## Li8SnO6 (P63cm)
PBE+U results
calculated band gap: 2.60 eV

## TiWHf₂O₈ (C2/m, no. 12), (010)-plane biaxial strain: +0.8%
DFT-PBE results
E(ε) − E(0): 1.332 meV atom⁻¹
mean in-plane stress σ∥ (positive = tensile): 2.687 GPa

## TiHfSrBaO₆ (Pmmm, no. 47), -3% [001] uniaxial strain
AM05+U results
volume per atom: 13.1 Å3/atom

## InAlP2 (P-4m2), +2% biaxial strain in the (001) plane
GFN1-xTB (tight binding) results
E(ε) − E(0): 4.657 meV atom⁻¹
mean in-plane stress σ∥ (positive = tensile): 1.529 GPa

## In2Ga2AlN5 (Imm2), -1% biaxial strain in the (001) plane
DFT (LDA) results
conduction-band effective mass: 0.13 m_e

## Ti₃Zr₂N₅ (C2/m, no. 12)
DFT-PBEsol results
electronic density of states near the Fermi level (within about 0.2 eV): 0.401 states/eV per atom

## Cd₃ZnTe₄ (P4̄3m, no. 215), -1.2% [110] uniaxial strain
DFT-PBE results
E(ε) − E(0): 0.466 meV atom⁻¹
σ_uniaxial (tensile > 0): -0.509 GPa

## Al₃PAsSb (Cm, no. 8)
DFT-PBE results
conduction-band effective mass: 0.14 m_e